{"compound": "UGaLiBr6", "space_group": "P-31c", "method": "r²SCAN+U", "net moment [μB per atom]": 0.2}
{"compound": "Y3Ge3Si2", "space_group": "P-62m", "method": "DFT-r2SCAN", "field gradient Vzz (Y) [×10²¹ V/m²]": 2.37, "field gradient's asymmetry (Y)": 0.68, "field gradient Vzz (Ge) [×10²¹ V/m²]": -10.1, "field gradient's asymmetry (Ge)": 0.15, "quadrupole coupling size (Ge) [MHz]": 48.1, "highest NQR line (Ge) [MHz]": 8.00}
{"compound": "SnPt2Sc", "space_group": "Pmmn", "method": "DFT-r2SCAN", "electrons per atom (filled shells, Sn 5p)": 2.9, "band centre from the Fermi level (filled shells, Sn 5p) [eV]": -4.17}
{"compound": "Pd2BiF8", "space_group": "C2/m", "method": "r²SCAN+rVV10", "mean Bader charge (Bi) [e]": 2.34, "mean Bader charge (Pd) [e]": 1.41, "mean Bader charge (F) [e]": -0.64}
{"compound": "C10H12N4O5S", "space_group": "P1", "method": "r²SCAN+rVV10", "gap slope with pressure [meV/GPa]": -34.2, "calculated gap slope with log volume [eV]": 0.65, "calculated least direct gap slope with log volume [eV]": 0.47, "hydrostatic bulk modulus [GPa]": 18.9}
{"compound": "Be8Ru3Ti", "space_group": "P3m1", "method": "DFT-r2SCAN", "states at the Fermi level per eV per atom of its element (Ti 3d)": 0.58, "states at the Fermi level per eV per atom of its element (Ru 4d)": 0.95}
{"compound": "RuMnLaGe2", "space_group": "I-4m2", "method": "DFT-r2SCAN", "plasma frequency [eV]": 3.24, "rms Fermi velocity [×10⁵ m/s]": 4.90, "resistivity times mean free path [×10⁻¹⁶ Ω m²]": 23.5, "lowest plasma frequency [eV]": 2.99, "highest plasma frequency [eV]": 3.69, "resistivity times mean free path along best axis [×10⁻¹⁶ Ω m²]": 18.2}
{"compound": "FeGa2O4", "space_group": "I41/amd", "method": "r²SCAN+U", "distance to the next valence band of its spin [eV]": 1.58}
{"compound": "Mg2P2Se6", "space_group": "C2/m", "method": "r²SCAN+SOC", "valence spin splitting [meV]": 0.00, "valence spin splitting coefficient α [eV Å]": 0.00, "conduction spin splitting [meV]": 0.00, "conduction spin splitting coefficient α [eV Å]": 0.00}
{"compound": "TcCoLaO6", "space_group": "P312", "method": "r²SCAN+U", "electron density of states mass [m_e]": 14, "effective density of conduction states at 300 K [per cm³]": 1.4e+21, "distance to the next conduction band of its spin [eV]": 0.00, "hole mass [m_e]": 11, "hole density of states mass [m_e]": 11, "effective density of valence states at 300 K [per cm³]": 9.2e+20}
{"compound": "Sm3Co11B4", "space_group": "P6/mmm", "method": "DFT-r2SCAN", "nearest neighbours (Co–B) [Å]": 2.05, "nearest neighbours (Co–Co) [Å]": 2.43, "nearest neighbours (Sm–Co) [Å]": 2.90}
{"compound": "SnGaIrCa", "space_group": "Amm2", "method": "DFT-r2SCAN", "interband ε2 (3 eV)": 10, "interband ε2 (5 eV)": 7.1}